Calculated properties

1. pristine (110) surface of rutile GeO2, ordered monolayer of the alcohol C10H5F17O (R-OH → RO* + H*, R = 1H,1H,2H,2H-perfluorodecyl, H* on a surface anion), 2.24 × 10¹⁴ molecules/cm², 2 per cell: r2SCAN+rVV10 on rev-vdW-DF2 geometries (remark: this kind of calculation missed its lab check; sensitive to the slab's thickness; such changes were mostly too negative) change in work function on coating (the step in the vacuum level, with no band bending) -0.70 eV
2. hydroxylated wurtzite ZnO(0001), with 5.6 bridging OH per nm², ordered monolayer of the silanetriol C10H7F17O3Si (O-H* + R-Si(OH)3 → O-Si(OH)2R* + H2O, R = 1H,1H,2H,2H-perfluorodecyl), 2.77 × 10¹⁴ molecules/cm², 1 per cell: rev-vdW-DF2 (remark: this kind of calculation missed its lab check; the polar slab has an unscreened field; such changes were mostly too negative; the silanes aren't cross-linked; protons moved, so the layer isn't quite the equation's product; includes a rearrangement of the surface) change in work function on coating (the step in the vacuum level, with no band bending) 3.20 eV
3. clean rhodium (111) surface, ordered monolayer of the alkyne C12H5F17 (R-C≡CH → RCC* + ½ H2, R = 1H,1H,2H,2H-perfluorodecyl), 2.68 × 10¹⁴ molecules/cm², 1 per cell: BEEF-vdW on rev-vdW-DF2 geometries (remark: this kind of calculation missed its lab check; such changes were mostly too negative) change in work function on coating -0.02 eV
4. clean h-La2O3(0001) surface, ordered monolayer of the thiol C8H18S (R-SH → RS* + H*, R = octyl, H* on a surface anion), 3.74 × 10¹⁴ molecules/cm², 2 per cell: BEEF-vdW on rev-vdW-DF2 geometries (remark: this kind of calculation missed its lab check; such changes were mostly too negative; includes a rearrangement of the surface) change in work function on coating (the step in the vacuum level, with no band bending) -0.32 eV
5. clean TiN(100) surface, ordered monolayer of the phosphonic acid C11H25O4P (R-PO(OH)2 → RPO3H* + ½ H2, R = 11-hydroxyundecyl), 4.48 × 10¹⁴ molecules/cm², 2 per cell: r2SCAN+rVV10 on rev-vdW-DF2 geometries (remark: this kind of calculation missed its lab check; such changes were mostly too negative) change in work function on coating 1.02 eV
6. bare rutile SnO2(110), ordered monolayer of the phosphonic acid C7H9O3P (R-PO(OH)2 → RPO3H* + H*, R = benzyl, H* on a surface anion), 2.33 molecules per nm², 1 per cell: rev-vdW-DF2 (remark: this kind of calculation missed its lab check; sensitive to the slab's thickness; such changes were mostly too negative; protons moved, so the layer isn't quite the equation's product) change in work function on coating (the step in the vacuum level, with no band bending) -1.04 eV
7. clean GaN(10-10) surface, ordered monolayer of the thiol C2H6S (R-SH → RS* + H*, R = ethyl, H* on a surface anion), 4.06 × 10¹⁴ molecules/cm², 2 per cell: optB88-vdW on rev-vdW-DF2 geometries (remark: this kind of calculation missed its lab check; such changes were mostly too negative) change in work function on coating (the step in the vacuum level, with no band bending) -0.90 eV
8. clean nickel (111) surface, ordered monolayer of the sulfonic acid C4H10O3S (R-SO3H → RSO3* + ½ H2, R = butyl), 3.85 × 10¹⁴ molecules/cm², 1 per cell: optB88-vdW on rev-vdW-DF2 geometries (remark: this kind of calculation missed its lab check; such changes were mostly too negative; noisy by about 0.05 eV) change in work function on coating -0.44 eV